Computed values

We ran DFT (PBE) on ScCuTe$_2$ (P3m1) (-2% [11$\bar{2}$0] uniaxial strain) and found that its strain energy is 2.169 meV per atom and its σ (uniaxial, tension positive) is -1.289 GPa.

When ordered Sn$_{0.25}$Si$_{0.75}$O$_2$ (Pmm2) (-1% [001] uniaxial strain) is calculated with rigid-ion Morse (force field), the strain energy is 1.209 meV per atom and the σ (uniaxial, tension positive) is -4.285 GPa.

We ran PBE+D3(BJ) on Hf2ZrS6 (C2/m) (-4.5% biaxial strain in the (001) plane, other dimensions held) and found that its strain energy is 35.18 meV per atom and its mean biaxial stress (tension positive) is -6.572 GPa.

When ordered W$_{0.5}$Mo$_{0.5}$SSe (Pm) (+4.5% [100] uniaxial strain) is calculated with PBE+D3(BJ), the strain energy is 21.47 meV per atom and the σ (uniaxial, tension positive) is 8.029 GPa.

When tetragonal Zn$_3$P$_2$ (-3% [110] uniaxial strain) is calculated with MACE-MPA-0+D3(BJ) (machine-learned potential), the strain energy is 2.804 meV per atom and the σ (uniaxial, tension positive) is -1.601 GPa.

We ran DFT (PBE) on Pb2OFCl (Cmme) (+1.6% biaxial strain in the (001) plane) and found that its strain energy is 2.035 meV per atom and its mean biaxial stress (tension positive) is 1.000 GPa.

We ran DFT (PBE) on ordered CdS$_{0.25}$Se$_{0.25}$Te$_{0.5}$ (Pm) (+0.5% [010] uniaxial strain) and found that its strain energy is 0.072 meV per atom and its σ (uniaxial, tension positive) is 0.199 GPa.

We ran DFT-LDA on ordered Hg$_{0.5}$Zn$_{0.5}$S$_{0.75}$Se$_{0.25}$ (P3m1) (ε$_{biax}$ = +2.4% in the (11$\bar{2}$0) plane) and found that its strain energy is 7.515 meV per atom and its mean biaxial stress (tension positive) is 2.332 GPa.

When ordered W$_{0.5}$Mo$_{0.5}$Te$_2$ (P$\bar{6}$m2) (uniaxial ε_[1$\bar{1}$00] = +1.6%, ε$_⊥$ = 0) is calculated with rVV10, the strain energy is 2.347 meV per atom and the σ (uniaxial, tension positive) is 1.756 GPa.

When Pb$_6$SnS$_7$ (R$\bar{3}$) (uniaxial ε_[11$\bar{2}$0] = -3%, ε$_⊥$ = 0) is calculated with DFT (PBE), the strain energy is 7.532 meV per atom and the σ (uniaxial, tension positive) is -3.038 GPa.

When an ultrathin sheet of ordered AlTe$_{0.25}$Se$_{0.5}$S$_{0.25}$ (ε$_{biax}$ = +3% in plane) is calculated with PBE+D3(BJ), the strain energy is 14.85 meV per atom and the mean in-plane 2D stress (positive = tensile) is 2.384 N/m.

When Ca$_2$ZnO$_3$ (Immm) (ε$_{biax}$ = +3.6% in the (001) plane) is calculated with rigid-ion Morse (force field), the strain energy is 21.81 meV per atom and the mean biaxial stress (tension positive) is 7.534 GPa.